{"compound": "ThHfO4", "space_group": "P-4m2", "method": "HSE06 hybrid DFT", "computed band gap [eV]": 4.8}
{"compound": "SbO(SO4)F", "space_group": "P21/c", "method": "r2SCAN+rVV10, averaged at 300 K", "mean hole mass [mₑ]": 5.22}